Task: estimate the RPBE ΔSCF on r2SCAN+rVV10 geometries result for a surface W atom (bonded to 10 W, and to O of the adsorbate; 0.1 Å above the adsorbate-free surface's top heavy atom; one of 2 alike) beside reacted MoO2Cl2 (split into ClMoO2 (on W) and Cl (on W)) on clean (110) surface of tungsten (adsorbate coverage of 0.88 per nm²) (remark: its lab check passed, but had no case like this; other products may be lower).
Answer: W 4f7/2 binding energy (referenced to the Fermi level, calibrated to one measured line) 31.48 eV and ΔBE(W 4f7/2) vs. the substrate peak 0.08 eV

Q: What does harmonic transition-state theory on r2SCAN+rVV10//rev-vdW-DF2 give for the surface reaction HCHO_ads → HCO_ads + H_ads on single-crystal Mo(110) (remark: the same calculation in rev-vdW-DF2 missed its lab check on barriers)?
A: The log10(kf/s⁻¹) at 200 °C is 9.7, the log10(kf/s⁻¹) at 300 °C is 10.3, the log10(kf/s⁻¹) at 400 °C is 10.8, the log10 of the reverse reaction rate per site in s⁻¹ at unit coverages and 300 °C is 5.0 and the log10 of the reactive sticking probability at 300 °C is 0.0.

Task: estimate the PBEsol ΔSCF on r2SCAN+rVV10 geometries result for an F atom (bonded to Zr of the surface) of reacted WF6 (split into F5W (on O and Zr) and F (on Zr)) on clean monoclinic ZrO2(-111) slab (adsorbate coverage of 0.75 per nm²) (remark: not checked against measurements; other products may be lower).
Answer: F 1s core-level shift (CLS) from the line of F bound to W in gas-phase WF6 -4.73 eV

Q: What does r2SCAN with HSE06 band edges give for Y on Si's site in zinc-blende GeSi (F-43m) (remark: not converged with the cell's size; a charge may not be stable; such peaks were too low in GaN; this method missed its lab check on levels)?
A: The emission peak energy for radiative electron capture in charge state 0 is 0.41 eV.

Q: What does PBE0-D3(BJ)//ωB97X-D3(BJ) give for the gas-phase dissociative ionization e⁻ + AlH(nPr) → AlH + nPr⁺ (rearranged) + 2 e⁻ (remark: not checked against measurements)?
A: The 0 K thermochemical threshold energy is 9.04 eV.

Task: estimate the HSE result for Fe_{In} in cubic In2O3 (charge 0, spin 5/2, on the In site with 6 O at a mean 2.19 Å, about C2 symmetry, nucleus: O with 1 Fe at 2.09 Å and 3 In at 2.16 to 2.24 Å, 2.09 Å from the atom with the most spin, mean of 2 alike).
Answer: ¹⁷O isotropic hyperfine coupling constant -10.9 MHz, ¹⁷O axial hyperfine parameter b with A∥ = a + 2b -2.77 MHz, ¹⁷O quadrupole coupling constant 1.85 MHz, electric field gradient asymmetry parameter 0.42, N↑ − N↓ in the atom's Voronoi cell 0.105 electrons and PAW-sphere s spin population of the atom 0.007 electrons

Q: What does HISS give for interstitial H near the interface of amorphous HfO2 on amorphous InGaZnO4 (1.9 Å into the amorphous InGaZnO4 from interface 1, bonded to 1 O at charge +1, bonded to 1 O at charge -1, Fermi level at the VBM of amorphous InGaZnO4, against H2 molecules) (remark: one site in one model; its depth differs with its charge; not checked against measurements)?
A: The E_f (q = +1) is -3.97 eV.

Task: estimate the r2SCAN-D4/SMD//B3LYP-D4 with no outer waters result for the aqueous equilibrium [ZnF3(H2O)2]⁻ + F⁻ ⇌ [ZnF4]²⁻ + 2 H2O (remark: the same calculation in ωB97M-V/SMD missed its lab check; the method's mean absolute error on like measurements is 8.8 log units).
Answer: log stability constant (log₁₀ K) at 25 °C 11.6